## TlDyS₂ [R3̄m]
G0W0 with the Wannier-Mott model (from r2SCAN) results
remark: with the binding by the Wannier-Mott model
lowest direct exciton energy (G0W0+BSE): 3.65 eV